DFT results

Within PBEsol, a single W adatom on Mo(211) (remark: the same calculation in r2SCAN+rVV10 missed its lab check on metal adatoms; the adatom is metastable, as it's lower once it enters or rearranges the surface) is found to have an atomic adsorption energy with respect to the isolated atom (negative means binding) of -7.714 eV.
A substitutional sulfur impurity at the oxygen site next to a substitutional fluorine impurity at the oxygen site in monoclinic hafnium dioxide (charge -1, on the O site with 3 Hf at 2.04 to 2.14 Å, atom: F with 3 Hf at 2.12 to 2.36 Å, 5 O at 2.47 to 2.68 Å and 1 S at 2.65 Å, part of the defect) was studied in r2SCAN, where its ground-state Bader charge of F equals -0.80 e.
a-In-Ga-O (In:Ga = 2:1) containing an O_i defect (at a site where it rests at charge 0 as a peroxide ion, with O bonded to Ga at 2.14 Å, In at 2.24 Å, In at 2.44 Å, and O bonded to Ga at 2.05 Å, In at 2.23 Å, In at 2.40 Å, In at 2.63 Å, Fermi level at the conduction band minimum, against ½O2) was studied in HSE06 (remark: a learned potential made the glass; not checked against measurements, and a related check on crystals missed; a single hole may be bound too weakly; one site in one model; a lower form of another sort isn't counted), where its formation energy at charge -1 equals 0.21 eV.
Within r2SCAN, V_Ga + H near the Al2SiO5/GaN(0001) interface (d = 3.5 Å into GaN, interface 1: Ga-polar GaN(0001)/Al2SiO5) (remark: one site in one model; a metastable level in HSE06; the same calculation in HSE06 missed its lab check) is found to have a Fermi level position above the GaN VBM where the stable charge state changes between 0 and -1 of 0.86 eV.
The etch step (*Si)2(*SiCl)SiCl + HCl(g) → (*Si)(*SiCl)SiCl2 + *SiH (HCl breaking the Si-Si back bond; doped with As; As in place of a subsurface Si, two bonds from the site) on Si(100)-(2×1), with one Cl on each dimer atom (1.18 nm² cell) was studied in rev-vdW-DF2//r2SCAN+rVV10 (remark: not checked against measurements; a state is metallic, and so sensitive to the k-mesh; for very heavy doping, and the dopant's effect is uncertain by about 0.1 eV; other bonds change too; the product probably lies well above its usual form), where its energy of the product state with respect to the non-interacting reactants equals 0.76 eV.
The band of the antisymmetric N-C stretch of CH3 bonded to N (mixed with the rock of CH3 bonded to N; the higher in wavenumber of 2 such; one mode per cell) at the reacting site before the step NMe2* + H* → HNMe2 (earlier: HNMe2 dissociates at a bond to H) on clean Ir(111) surface (cell area 1.0 nm²) was studied in PBEsol (remark: such values missed their lab check in r2SCAN+rVV10), where its harmonic vibrational frequency equals 1125 cm⁻¹.
Within RPBE on r2SCAN geometries, Ru-site Li in amorphous Ru50Zr50 (averaged over sites) (remark: not checked against measurements; a learned potential made the glass; some hops end in hardly any well; sites were chosen for an easy hop of the host's atom) is found to have a jump barrier into an adjacent ruthenium vacancy of 0.53 eV.
Within ωB97X-D3(BJ), the reactant complex of the gas-phase ligand exchange Nb((CH3)3CN)(N(CH3)2)3 + Al(CH3)2Cl → Nb((CH3)3CN)(N(CH3)2)2Cl + Al(N(CH3)2)(CH3)2 (singlet spin state) is found to have a r(Al–N) for the bond made in the reaction of 1.94 Å and a MBO of the Al–N bond that forms in the reaction of 0.57.
monoclinic (P21/c) HfO2 with La on 12.5% of the cation sites and compensating vacancies on 3.12% of the O sites, with the dopants clustered on neighbouring sites (stress-free, Hf28La4O62 cell) was studied in HSE06 on r2SCAN+rVV10 geometries (remark: not checked against measurements; the polar phase is strongly distorted), where its shift of the highest occupied level from its position in the polar Pca2_1 phase, using anion alignment equals 0.06 eV and its E_CBM − E_CBM(polar Pca21 phase), aligned at the anions equals -0.27 eV.
the gas-phase dissociative electron attachment e⁻ + MgCp2(OH2) → MgCp(OH2) + Cp⁻ was studied in B2GP-PLYP-D3(BJ)//ωB97X-D3(BJ) (remark: not checked against measurements), where its reaction threshold energy from thermochemistry at 0 K equals 1.58 eV.
an adlayer of CH on Rh(100) (1.16 nm² cell) was studied in r2SCAN+rVV10//rev-vdW-DF2, where its ΔE_f per adsorbate at 10.3 nm^-2 vs. CH4(g) and H2(g), mean equals 0.77 eV, its ΔE_f per adsorbate at 12.0 nm^-2 vs. CH4(g) and H2(g), mean equals 0.99 eV and its ΔE_f per adsorbate at 13.8 nm^-2 vs. CH4(g) and H2(g), mean equals 1.20 eV.
Within r2SCAN, MgZnO2 (Pmc2₁) with 3.12% In on the Mg site, 6.6×10²⁰ In atoms/cm³ (neutral dopants arranged periodically in an ordered alloy, fixed undoped r2SCAN cell, without spin-orbit interaction) (remark: the same calculation in HSE06 missed its lab check) is found to have a calculated bandgap shift upon doping, measured between the host-like band edges of -0.162 eV.
The reaction Zr(acac)3* + F* → Zr vacancy + ZrF(acac)3(g) at a top Zr atom (originally bonded to 6 F; already out on the surface, 6.4 Å from its lattice site) on fluorine-terminated m-ZrO2(-111) with a F surface density of 18.0 nm⁻² (surface: rebuilt, cell area: 1.33 nm²) was studied in RPBE//r2SCAN+rVV10 (remark: not checked against measurements; crowded by its periodic images; the surface has many rebuilt forms, and lower ones may exist; the surface is metastable, as it has a lower form), where its etch product desorption energy equals 0.23 eV.
C on O's site with added F near the interface of amorphous SiO2 on amorphous InGaZnO4 (5.4 Å into the amorphous InGaZnO4 from interface 1) was studied in HISS (remark: one site in one model; includes a wider rearrangement of the stack; an unsure charge correction; its depth differs with its charge; not checked against measurements), where its energy gain on capture of a free F atom (positive if bound) without change of the charge state +4 equals 3.09 eV.
Within LAK on r2SCAN geometries, an O atom (bonded to 1 In and 2 Ga; 2.70 Å from the defect) at interstitial H (charge -1; as a hydroxyl; nearest metals Ga at 2.6 Å, In at 2.7 Å, Ga at 2.8 Å, Ga at 3.1 Å and Ga at 3.2 Å) in amorphous indium gallium oxide with an atomic In:Ga ratio of 1:5 (remark: such values missed their lab check; a learned potential made the glass; metals trap two of the electrons, and in HSE06 such forms are almost never as stable as charge +1; includes a lasting rearrangement of the glass) is found to have a ¹⁷O quadrupole coupling C_Q (eQV_zz/h) of 5.11 MHz.
Within r2SCAN-D4//ωB97X-D3(BJ), the reactant complex of the gas-phase abstraction Ti(CH3)2Cp2 + NH2 → Ti(CH2)(CH3)Cp2 + NH3 (spin multiplicity 2) (remark: not checked against measurements) is found to have a relative enthalpy ΔH at 298 K (isolated reactants taken as zero) of -7.3 kJ mol⁻¹.
Within TASK, substitutional hafnium (Hf_Al) near the interface in an amorphous HfO2-on-Al2O3 stack, both layers amorphous (interface 1, depth 2.1 Å into a-Al2O3, 5 oxygen neighbors) (remark: one site in one model; shallow levels aren't counted) is found to have a stable charge state at the VBM of amorphous HfO2 of 1 e and a most stable charge state when E_F lies at the CBM of a-HfO2 of 0.00 e.
the gas-phase silylation Ir(acac)(CO)2 + Si2Cl6 → Ir(SiCl3)(CO)2 + SiCl3OC(CH3)(CHC(CH3)(O)) (acac: acetylacetonate) was studied in transition-state theory with Eckart tunneling on PBE0-D3(BJ)//ωB97X-D3(BJ) (remark: not checked against measurements; part of the path wasn't followed, so the barrier may be higher; the pair may be trapped as a complex), where its log10 of the bimolecular rate constant in cm³/(molecule·s) at 100 °C (high-pressure limit) equals -35.0, its log10 of the bimolecular rate constant in cm³/(molecule·s) at 200 °C (high-pressure limit) equals -30.9, its log10 of the bimolecular rate constant in cm³/(molecule·s) at 300 °C (high-pressure limit) equals -28.3 and its log10 of the bimolecular rate constant in cm³/(molecule·s) at 400 °C (high-pressure limit) equals -26.4.
Within LAK on r2SCAN geometries, an O atom (bonded to 4 In at 2.10 to 2.41 Å) in amorphous In-Zn oxide (In:Zn = 5:1) (defect-free, quenched sample 7) (remark: such values missed their lab check; a learned potential made the glass; the sign means little, as η is near 1) is found to have a ¹⁷O quadrupole coupling C_Q (eQV_zz/h) of 2.95 MHz.
Within r2SCAN on HSE06 geometries, Hf on Al's site next to Zn on Al's site in alpha-Al2O3 [R-3c] (charge +1, spin 1/2, about C1 symmetry, nucleus: Al with 6 O at 1.83 to 1.99 Å, 1.95 Å from the atom with the most spin) (remark: HSE06, which gave the structure, may spread the hole too far) is found to have a ²⁷Al nuclear quadrupole coupling constant (NQCC) of 2.92 MHz and an atomic spin population (Voronoi partitioning) of -0.002 electrons.
Within B3LYP-D4/C-PCM, TS1 (Si(OSiH3)(OH)2-OSiH3 + H3PO4, Si–O cleavage, SiO2 cluster model, aq.) (no further explicit waters, etchant at 1 mol/L, associative path; at this point: Si-O forms and H transfer) is found to have a r(Si–O_leaving) of 1.764 Å, an absolute value of the imaginary frequency of 187 cm⁻¹, a d(Si–O) of the forming bond of 1.851 Å and an attack angle relative to the bond to the leaving group of 87 deg.
the elementary step Si2H6* → SiH3SiH2* + H* on the Si termination of NbSi2(10-12) at 6.5 nm⁻² Br precoverage (surface cell area 1.53 nm²) was studied in harmonic transition-state theory on RPBE//rev-vdW-DF2 (remark: the saddle has no imaginary mode on a rigid slab; the surface itself rearranges; any barrier to entering the layer is left out; DFT didn't follow the whole path), where its log10 of the reactive sticking coefficient at 300 °C, neglecting site blocking by the layer equals -16.4.
Within r2SCAN, a carbon-on-silicon antisite defect next to a carbon-on-silicon antisite defect in 3C-silicon carbide [F-43m, #216] (3C polytype, charge +2, Cs symmetry, local vibrational mode: the 3rd highest of 6) (remark: the structure may be metastable in r2SCAN; may lie within the host's longitudinal optical band) is found to have a harmonic frequency of 1000 cm⁻¹ and a harmonic frequency with both ¹²C atoms of the defect replaced by ¹³C of 980 cm⁻¹.
wurtzite GaN with Ca on 16.7% of the cation sites and Si on 16.7% of the cation sites ((0001) film at -2% biaxial strain, one quasi-random Ga32Ca8Si8N48 cell, uniform polarization reversal through the layered hexagonal structure) was studied in r2SCAN+rVV10, where its average anion displacement relative to the cations equals 1.328 Å and its average effective charge carried by an anion during switching equals -2.93 e.